{"formula": "Bi2Ge2O7", "sg": "Fd-3m", "xc": "GGA-PBEsol", "V/N [A^3/atom]": 12.0}
{"formula": "NdVO3", "sg": "Pm-3m", "xc": "v2-sregTM", "remark": "doubtful", "maximum site-projected spin moment [μ_B]": 3.188}
{"formula": "CsFeF6", "sg": "R-3", "xc": "MS1", "formation enthalpy [eV/atom]": -2.17}
{"formula": "Np2Te5", "sg": "P42/nmc", "case": "+1.5% uniaxial strain along [110]", "xc": "mBEEF", "remark": "doubtful: the cells may be in different spin or electronic states, so their differences needn't come from the stated change", "near-Fermi-level density of states (DOS, window half-width ≈ 0.4 eV) [states/eV per atom]": 1.091, "spin polarisation in the vicinity of the Fermi level [%]": 82.07}
{"formula": "Mn3B", "sg": "Pnma", "xc": "GGA-PBEsol", "net magnetic moment μ [Bohr magnetons per atom]": 0.38}
{"formula": "Sr2SeI2", "sg": "R-3m", "case": "on the lattice of Sr2TeI2", "xc": "HSE06+D3", "bulk elastic modulus [GPa]": 7}
{"formula": "monoclinic benzene (C6H6)", "case": "at 1 GPa", "xc": "mBEEF", "conduction-band effective mass [m₀]": 1.42}
{"formula": "CsMg2Zn2As3", "sg": "Pmmm", "xc": "r²SCAN", "V/N [A^3/atom]": 25.1}
{"formula": "C2H9N11O8", "sg": "C2/c", "xc": "r2SCAN+D3(BJ)", "longest C–X distance (X = first-shell neighbor) [Å]": 1.370}
{"formula": "BaBiTe2F", "sg": "C2/m", "xc": "r2SCAN+D3(BJ)", "formation enthalpy [eV/atom]": -1.79}
{"formula": "SiF4", "sg": "I-43m", "xc": "HSE06+D3", "mass density [g/cc]": 2.163, "average nearest-neighbor distance [Å]": 1.564, "experiment": "density = 2.18 g/cm³"}
{"formula": "Cs3RbOI2", "sg": "Immm", "case": "-1% biaxial strain in the (001) plane", "xc": "GGA-PBEsol", "V/N [A^3/atom]": 42.8}
{"formula": "LiCrS2", "sg": "C2/m", "xc": "optB88-vdW", "net magnetic moment μ [Bohr magnetons per atom]": 0.00}
{"formula": "MoReTe4", "sg": "P-6m2", "xc": "LDA", "remark": "doubtful: the average over energy may be far from the value at the Fermi level itself, and can even change the other way", "near-Fermi-level density of states (DOS, window half-width ≈ 0.2 eV) [states/eV per atom]": 0.684}
{"formula": "WMoS3Se", "case": "sheet, +2% uniaxial strain in its plane, at right angles to a shortest lattice vector", "xc": "GGA-PBEsol", "lowest zone-center optical phonon frequency (negative if imaginary) [1/cm]": 122.3}
{"formula": "MgCd5S2Te4", "sg": "P3m1", "xc": "r²SCAN", "V/N [A^3/atom]": 31.3}